## magnesium hafnium oxide (MgHf2O5) (space group Cmcm, No. 63)
derived from a search for surface states (r2SCAN) results
semilocal E_g(surface)/E_g(bulk): 92 %